DFT results

## Rh (rhodium) (space group Fm-3m, No. 225), under (111)[11-2] shear, all other stress components relaxed
DFT (PBEsol) results
true shear stress at a shear strain of 15.6%: 13.9 GPa
true shear stress at a shear strain of 17.5%: 13.7 GPa
true shear stress at a shear strain of 21%: 11.7 GPa

## hydroxylated monoclinic ZrO2(-111) facet bearing 4.5 bridging OH groups per square nanometer, reaction O-H* + Ru(tmm)(CO)3 → O-Ru(CO)3(tmm·H)* (Ru(tmm)(CO)3 = tricarbonyl(trimethylenemethane)ruthenium) at a full inhibitor layer of (dimethylamino)trimethylsilane (bound by SiMe3(NMe2) + H* → SiC3H9* + C2H7N; 3.0 per nm²), less one molecule per cell,, at a gas pressure of 10 Pa, in a 1.33 nm² simulation cell
transition-state theory on rev-vdW-DF2//r²SCAN+rVV10 results
remark: not checked against measurements; the product can fall back, so it assumes a further step that takes 1 s; with estimated vibrations
log10 of the net rate per site in s⁻¹ at 150 °C, ignoring competing reactions: -16.7
log10 of the net rate per site in s⁻¹ at 250 °C, ignoring competing reactions: -16.1
log10 of the net rate per site in s⁻¹ at 350 °C, ignoring competing reactions: -15.7

## gas-phase MoOCl4 + AlI3 ligand-exchange product complex before dissociation into MoOCl3I and AlClI2, calculated as a singlet
ωB97M-V//ωB97X-D3(BJ) results
remark: not checked against measurements
enthalpy at 298 K with respect to the infinitely separated reactants: -96.5 kJ mol⁻¹

## monoclinic hafnium oxide (space group P21/c, No. 14), C(O) center, O site with Hf coordination number 3 and average bond distance 2.08 Å, supercell moment 1 μB for charge +3, 0 μB for charge +2
DD-r²SCAN results
remark: it has rearranged away from the named sites; one charge is never the lowest (negative U); the spin is unsure; the host also self-traps holes; such values missed their lab check
Eem^vert (h⁺ capture, initial q = +2): 2.26 eV
Franck-Condon photoionization energy for hole release from charge +3: 4.65 eV

## a 6-layer stack of BN in Ab Bc Ca Ab Bc Ca stacking, sites lettered from the bottom, anions in capitals
HSE06 on r²SCAN+rVV10 geometries results
remark: not checked against measurements
calculated band gap: 5.17 eV

## MoI adsorbed on Si-terminated tetragonal MoSi2(112)
RPBE//rev-vdW-DF2 results
remark: the same calculation in rev-vdW-DF2 missed its lab check
E_form (ref. Mo(s), HI(g), H2(g)): -1.53 eV

## beta-Ga2O3 (space group C2/m), Si on Ga's site, in its lowest form at each charge
DD-r²SCAN results
remark: not checked against measurements
relaxation volume for q = +1, EF at the VBM: -4.4 Å³
relaxation volume for q = +1, EF at the CBM: 2.8 Å³
biaxial strain coefficient of the formation energy ((001) plane, tensile strain positive) in charge state +1, Fermi energy at the valence-band maximum: 70 meV/%
strain coefficient of the formation energy for uniaxial stress along [100], tension positive, charge state q = +1, EF = VBM: 5 meV/%

## neutral Ne atom interacting with a neutral Y atom in vacuum, lowest-energy electronic solution found, vs. two non-interacting atoms
scalar-relativistic Hartree-Fock results
remark: not checked against measurements
interaction potential at an internuclear distance of 0.2 Å: 7495.3 eV
interaction potential at an internuclear distance of 0.25 Å: 4709.3 eV
interaction potential at an internuclear distance of 0.3 Å: 3083.4 eV
interaction potential at an internuclear distance of 0.35 Å: 2101.2 eV
interaction potential at an internuclear distance of 0.4 Å: 1489.1 eV
interaction potential at an internuclear distance of 0.45 Å: 1092.6 eV